Simulation summary

## amorphous In-Ga oxide (In:Ga = 1:2), O atom (bonded to 4 Ga at 1.89 to 2.29 Å), defect-free, quenched sample 1
r2SCAN with semicore states results
remark: such values missed their lab check; a learned potential made the glass
quadrupole coupling C_Q of ¹⁷O: 3.00 MHz

## amorphous InGaZnO$_4$ with a low mass density of 5.24 g cm⁻³, O atom (bonded to 1 In and 2 Zn; to 1 In, 2 Ga and 1 Zn without the defect; 2.81 Å from the defect) at an O vacancy (charge 0; the missing O was bonded to 2 In and 2 Zn; nearest metals In at 2.1 Å, In at 2.1 Å, Zn at 2.5 Å, Zn at 2.6 Å and Ga at 3.7 Å)
LAK on r2SCAN geometries results
remark: such values missed their lab check; a learned potential made the glass; includes a lasting rearrangement of the glass
quadrupole coupling C_Q of ¹⁷O: 4.01 MHz